Simulation summary

monoclinic Ag$_2$CdGeTe$_2$Se$_2$ (C2, monoclinic) | r²SCAN+rVV10 | specific heat at constant volume at 298 K: 0.237 J/(g K)